Computed values

| formula | symmetry | case | functional | remark | result |
|---|---|---|---|---|---|
| CuS2 | Pa-3 | Se substituting for S, 6.25% Se | DFT (r2SCAN) | - | near-Fermi-level density of states (DOS, window half-width ≈ 0.4 eV) 0.484 states/eV per atom |
| vaesite (NiS2) | - | - | DFT (PBEsol) | - | near-Fermi-level density of states (DOS, window half-width ≈ 0.4 eV) 0.718 states/eV per atom |
| HfZrTi2Si4 | Pm | - | DFT (r2SCAN) | - | near-Fermi-level density of states (DOS, window half-width ≈ 0.4 eV) 0.342 states/eV per atom |
| antiperovskite Mn3AlN | Pm-3m | - | DFT (r2SCAN) | - | near-Fermi-level density of states (DOS, window half-width ≈ 0.4 eV) 0.518 states/eV per atom; near-EF spin polarization -57.76 %; maximum site-projected spin moment 3.203 Bohr magnetons |
| Si3CGe2 | Cm | - | rev-vdW-DF2 | - | near-Fermi-level density of states (DOS, window half-width ≈ 0.4 eV) 0.085 states/eV per atom |
| HfZr4C2N3 | Cm | Cl substituting for C (next to 3 Hf and 3 Zr), 1 in 6 | DFT (r2SCAN) | - | near-Fermi-level density of states (DOS, window half-width ≈ 0.4 eV) 0.270 states/eV per atom |
| BaAlSi | P-6m2 | strontium replacing barium (SrBa), 1 in 8 | DFT (PBEsol) | - | near-Fermi-level density of states (DOS, window half-width ≈ 0.4 eV) 0.517 states/eV per atom |
| NbWC2 | P-6m2 | neutral niobium vacancy (VNb), 32-atom cell | DFT (r2SCAN) | - | near-Fermi-level density of states (DOS, window half-width ≈ 0.4 eV) 0.215 states/eV per atom |
| ordered GaSb0.75P0.25 | P-43m | - | PBE+D3 | - | near-Fermi-level density of states (DOS, window half-width ≈ 0.4 eV) 0.045 states/eV per atom; GH 33.94 GPa; isotropic Young's modulus in the Voigt–Reuss–Hill (VRH) scheme 83.81 GPa; mixing energy relative to GaSb and GaP in the F-43m structure 48.65 meV/atom; VRH Poisson's ratio 0.235; empirical-model Hv 5.125 GPa |
| CrTaS4 | P-6m2 | tin replacing chromium (SnCr), 1 in 4 | vdW-DF | - | near-Fermi-level density of states (DOS, window half-width ≈ 0.4 eV) 0.564 states/eV per atom; near-EF spin polarization 5.17 %; total magnetic moment per cell 4.148 Bohr magnetons; maximum site-projected spin moment 1.632 Bohr magnetons |
| FeCoPtNi | Cm | - | DFT (PBEsol) | - | near-Fermi-level density of states (DOS, window half-width ≈ 0.4 eV) 0.961 states/eV per atom; near-EF spin polarization -46.32 %; maximum site-projected spin moment 2.709 Bohr magnetons; mixing energy relative to FePt2Ni and FeCo2Ni in the Pmm2 structure -15.85 meV/atom |
| NbW2MoS8 | P-6m2 | - | GFN1-xTB (tight binding) | doubtful: it relaxed to a cell whose proportions differ from the given one's by over 8% | near-Fermi-level density of states (DOS, window half-width ≈ 0.4 eV) 0.240 states/eV per atom |